First-principles data

Al2 N1 Ti6 (space group No. 164), neutral antisite titanium on the aluminum sublattice (Ti_Al), 27-atom supercell by GGA-PBEsol => electronic density of states near the Fermi level (within about 0.4 eV) 0.995 states/eV per atom
Mo3 Nb2 Ta1 (space group No. 123), titanium substituting for niobium (Ti_Nb), 1 of 8 replaced by GAM => electronic density of states near the Fermi level (within about 0.4 eV) 0.903 states/eV per atom
YCuSi (space group P63/mmc), neutral Cu vacancy, 24-atom cell by HSE => electronic density of states near the Fermi level (within about 0.4 eV) 0.255 states/eV per atom
Ba5 Bi2 P1 (space group No. 2), lead substituting for bismuth (Pb_Bi), 1 of 8 replaced by r²SCAN => electronic density of states near the Fermi level (within about 0.4 eV) 0.511 states/eV per atom
Al5 Ba4 In1 Sr1 (space group No. 187), potassium substituting for barium (K_Ba) (14-fold site), 1 of 12 replaced by GGA-PBEsol => electronic density of states near the Fermi level (within about 0.4 eV) 0.657 states/eV per atom
Au1 Mg3 Pt2 (space group No. 123), neutral gold vacancy (V_Au), 54-atom supercell by rMS-RPBEl (remark: doubtful) => electronic density of states near the Fermi level (within about 0.4 eV) 0.250 states/eV per atom
Hf1 Sn1 Zr1 (space group No. 62), neutral antisite hafnium on the tin sublattice (Hf_Sn), 24-atom supercell by HSE12s => electronic density of states near the Fermi level (within about 0.4 eV) 0.645 states/eV per atom
Mo1 Ta7 (space group No. 12) by rMS-RPBEl => electronic density of states near the Fermi level (within about 0.4 eV) 1.182 states/eV per atom
Ag1 Ga7 (space group No. 225) by rev-vdW-DF2 (remark: doubtful) => electronic density of states near the Fermi level (within about 0.4 eV) 0.418 states/eV per atom
Al1 Hf2 Nb1 (space group No. 123), neutral antisite aluminum on the hafnium sublattice (Al_Hf), 32-atom supercell by rev-vdW-DF2 => electronic density of states near the Fermi level (within about 0.4 eV) 0.862 states/eV per atom
In1 Mg5 (space group No. 5), gold substituting for magnesium (Au_Mg) (site 5 of 5), 1 of 50 replaced by GGA-PBEsol => electronic density of states near the Fermi level (within about 0.4 eV) 0.401 states/eV per atom
FeRhS4 (space group P21/c) by MS-PBEl => electronic density of states near the Fermi level (within about 0.4 eV) 0.638 states/eV per atom
Hf1 Se8 Ta1 Zr2 (space group No. 10), neutral antisite hafnium on the zirconium sublattice (Hf_Zr) (site 2 of 2), 24-atom supercell by MS0 => electronic density of states near the Fermi level (within about 0.4 eV) 0.293 states/eV per atom
Ta2Se (space group P4/nmm) by vdW-DF2 => electronic density of states near the Fermi level (within about 0.4 eV) 0.634 states/eV per atom
MoNiAl10 (space group R-3), Li substituting for Ni, 1 in 4 by r2SCAN+rVV10 => electronic density of states near the Fermi level (within about 0.4 eV) 0.453 states/eV per atom
MnGaGe (space group P4/nmm), Hg substituting for Ga, 1 in 8 by HISS => electronic density of states near the Fermi level (within about 0.4 eV) 0.242 states/eV per atom, spin polarisation near the Fermi level 9.51 %, net magnetic moment of the simulation cell (spin only) 32.76 Bohr magnetons, largest local spin magnetic moment μ_spin 4.348 Bohr magnetons
Ba1 Cu2 Ga1 S4 (space group No. 121), neutral antisite gallium on the sulfur sublattice (Ga_S), 32-atom supercell by HISS => electronic density of states near the Fermi level (within about 0.4 eV) 0.220 states/eV per atom
Bi2 Na1 O6 Ru1 (space group No. 146), neutral bismuth vacancy (V_Bi) (site 1 of 2), 30-atom supercell by SCAN => electronic density of states near the Fermi level (within about 0.4 eV) 0.491 states/eV per atom
Ba1 Sb3 (space group No. 12), germanium substituting for antimony (Ge_Sb) (3-fold site), 1 of 24 replaced by r²SCAN => electronic density of states near the Fermi level (within about 0.4 eV) 0.150 states/eV per atom
Co5 Ru7 (space group No. 156), iron substituting for ruthenium (Fe_Ru) (site 5 of 7), 14.3% Fe-doped by GGA-PBEsol (remark: not the ground state; doubtful) => electronic density of states near the Fermi level (within about 0.4 eV) 1.126 states/eV per atom, spin polarisation near the Fermi level -8.11 %, net magnetic moment of the simulation cell (spin only) 5.457 Bohr magnetons, largest local spin magnetic moment μ_spin 1.430 Bohr magnetons
PtTe (space group R-3m), Cr substituting for Pt, 1 in 14 by r²SCAN => electronic density of states near the Fermi level (within about 0.4 eV) 0.464 states/eV per atom, spin polarisation near the Fermi level -0.55 %, net magnetic moment of the simulation cell (spin only) 2.893 Bohr magnetons, largest local spin magnetic moment μ_spin 3.165 Bohr magnetons
Ge3 O1 Zr5 (space group No. 162), hafnium substituting for zirconium (Hf_Zr) (8-fold site), 1 of 30 replaced by MS1 => electronic density of states near the Fermi level (within about 0.4 eV) 0.413 states/eV per atom
Ge3 Ru1 V12 (space group No. 47), neutral antisite vanadium on the germanium sublattice (site 1 of 2), 32-atom supercell by DFT-LDA => electronic density of states near the Fermi level (within about 0.4 eV) 0.988 states/eV per atom
Ge4 Si9 Sn1 (space group No. 160), neutral silicon vacancy (V_Si) (site 8 of 9), 42-atom supercell by GGA-PBEsol => electronic density of states near the Fermi level (within about 0.4 eV) 0.137 states/eV per atom
Nb4VRu (space group P4/mmm) by GGA-PBEsol => electronic density of states near the Fermi level (within about 0.4 eV) 0.909 states/eV per atom
Ge1 Si1 Zr3 (space group No. 12), indium substituting for silicon (In_Si), 1 of 6 replaced by GGA-PBEsol => electronic density of states near the Fermi level (within about 0.4 eV) 0.718 states/eV per atom
ScPt6In (space group P4/mmm) by GGA-PBEsol => electronic density of states near the Fermi level (within about 0.4 eV) 0.599 states/eV per atom
V6MoMn (space group Cmmm) by BEEF-vdW => electronic density of states near the Fermi level (within about 0.4 eV) 1.175 states/eV per atom
Ge5 Te6 (space group No. 12) by DFT-LDA => electronic density of states near the Fermi level (within about 0.4 eV) 0.486 states/eV per atom
Ag1 Au7 In2 Sb2 (space group No. 139) by GGA-PBEsol => electronic density of states near the Fermi level (within about 0.4 eV) 0.388 states/eV per atom
Al1 C2 Nb2 W1 (space group No. 156), neutral niobium vacancy (V_Nb) (site 4 of 4), 48-atom supercell by GGA-PBEsol => electronic density of states near the Fermi level (within about 0.4 eV) 0.394 states/eV per atom
As1 Cu3 S4 (space group No. 215), palladium substituting for copper (Pd_Cu), 16.7% Pd-doped by DFT-LDA => electronic density of states near the Fermi level (within about 0.4 eV) 0.435 states/eV per atom